DFT results

Within r²SCAN on HSE06 geometries, Mn on Zr's site in monoclinic ZrO2 (P21/c) (charge +1, spin 2, about C1 symmetry, nucleus: O with 1 Mn at 2.05 Å and 2 Zr at 2.36 to 2.37 Å, 2.05 Å from the atom with the most spin) (remark: in a test radical the isotropic part was over 25% off the all-electron value) is found to have an isotropic ¹⁷O hyperfine coupling a of -23.9 MHz and an axial ¹⁷O hyperfine coupling b (A∥ = a + 2b) of -28.9 MHz.

Within PBEsol on HSE06 geometries, the carbon–zirconium complex (CO–ZrHf) in monoclinic HfO2 (P21/c) (charge +3, spin 1/2, on the O site with 3 Hf at a mean 2.08 Å, about C1 symmetry, nucleus: O with 1 C at 1.40 Å and 3 Hf at 2.19 to 2.60 Å, 1.4 Å from the atom with the most spin) is found to have an isotropic ¹⁷O hyperfine coupling a of -4.73 MHz, an axial ¹⁷O hyperfine coupling b (A∥ = a + 2b) of -15.2 MHz, a quadrupole coupling eQVzz/h of ¹⁷O of -7.37 MHz and a net spin on the atom (in its Voronoi cell) of 0.100 electrons.